Calculated properties

We ran DFT-r2SCAN on Sn2SiC [P3m1] (+2% uniaxial strain along [0001]) and found that its density of states within about 0.2 eV of the Fermi level is 0.173 states/eV per atom and its mean Fermi velocity is 3.632 10⁵ m/s.